Simulation summary

According to r²SCAN, the (010) surface plane of Ru2Si (space group No. 62) has an E_surf of 2.39 J/m2.
At the r²SCAN+rVV10 level, the (110) surface plane of K3Ir4As4 (space group No. 217) shows an E_surf of 0.89 J/m2.
According to r²SCAN+rVV10, the (10-11) surface plane of La3Pd4 (space group No. 148) has an E_surf of 1.31 J/m2.
At the r²SCAN+rVV10 level, the (110) surface of LiZn4Po5 (space group I-4) shows an E_surf of 0.40 J/m2.
At the r²SCAN level, the (10-11) surface of ScRhP (space group P-62m) shows an E_surf of 1.73 J/m2.
According to r²SCAN+rVV10, the (111) surface plane of SrCaPt (space group No. 216) has an E_surf of 0.64 J/m2.
According to r²SCAN+rVV10, the (131) surface plane of CrB-type VB (space group No. 63) has an E_surf of 4.25 J/m2.
According to r²SCAN, the (001) surface plane of ThPS (space group No. 129) has an E_surf of 0.48 J/m2.
According to r²SCAN, the (0001) surface plane of Rb2Pt3Tl4Pb (space group No. 191) has an E_surf of 0.03 J/m2.
According to r²SCAN, the (0001) surface plane of CsLaCu2Sb2 (space group No. 164) has an E_surf of 0.36 J/m2.
According to r²SCAN+rVV10, the (001) surface plane of BaCuN (space group No. 15) has an E_surf of 0.88 J/m2.
According to r²SCAN, the (010) surface of HfZr2 (space group Cmcm) has an E_surf of 1.90 J/m2.